Simulation summary

| Crystal | Case | Functional | Remark | Reverse barrier [eV] |
|---|---|---|---|---|
| a regular Si-O bond near the interface of amorphous La2O3 on amorphous SiO2 | 2.7 Å into the amorphous SiO2 from interface 1, total charge 0, reaction: Si-O + a free H atom → Si• + H-O | r2SCAN | one path at one site in one model; an end point may not be fully relaxed; may include a change elsewhere in the stack; more than one step, with one saddle converged; not checked against measurements | 0.31 |